{"compound": "fcc Ir", "space_group": "Fm-3m", "system": "(111) surface, 8.9 Å film", "method": "BLYP", "computed bandgap [eV]": 0.00, "experimental value": "bulk Ir (fcc, Fm-3m): band gap 0 eV (a metal, no gap)"}
{"compound": "Ti4Fe5CoGa2", "space_group": "Amm2", "method": "SevenNet-0 (machine-learned potential)", "arithmetic mean of the Voigt and Reuss shear moduli [GPa]": 47.36, "VRH Young's modulus [GPa]": 128.6, "highest zone-center phonon frequency of the computed cell [cm-1]": 335.1, "excess enthalpy over a mechanical mixture of P63/mmc Ti2Fe3Ga and P63/mmc Ti2Co3Ga [meV atom⁻¹]": -3.388, "Hill-averaged Poisson ratio": 0.358, "speed of sound (longitudinal, polycrystalline) [km/s]": 5.517}
{"compound": "CdMg2O3", "space_group": "R3", "method": "mBJ", "remark": "doubtful", "directionally averaged hole effective mass (harmonic mean) [mₑ]": 1.496}
{"compound": "LaTh3Zn2", "space_group": "Fmm2", "method": "r2SCAN+SOC", "average DOS within approximately ±0.2 eV of the Fermi level [states/eV per atom]": 1.047}
{"compound": "BiSbSe2Te", "space_group": "C2/m", "system": "2D form, 1L", "method": "PBE+D3(BJ)", "mean NN distance [Å]": 2.880, "thickness d from the bottommost to the topmost atom [Å]": 7.285, "cell length a [Å]": 4.139, "lattice parameter b [Å]": 7.188}
{"compound": "SnGe3Se2Te2", "space_group": "Pm", "system": "O_{i}⁰ center, 32-atom simulation cell", "method": "rVV10", "maximum host-atom displacement [Å]": 0.997}
{"compound": "Ti2CSn MAX phase", "system": "V_{Ti}⁰ center, 32-atom simulation cell", "method": "LDA", "average DOS within approximately ±0.4 eV of the Fermi level [states/eV per atom]": 0.402}
{"compound": "CoCuAl3", "space_group": "P3m1", "method": "MACE-MPA-0 (machine-learned potential)", "bulk modulus K [GPa]": 135}